First-principles data

* barium monosilicide (space group Cmcm): r²SCAN mean energy for a set of vacant lattice sites 1.28 eV
* Co2Ni5 (space group C2/c): r²SCAN mean energy for a set of vacant lattice sites 1.51 eV
* Cr3Si4 (space group I4/mmm): r²SCAN mean energy for a set of vacant lattice sites 1.77 eV
* MnFe4Al3 (space group P4/mmm): r²SCAN mean energy for a set of vacant lattice sites 1.41 eV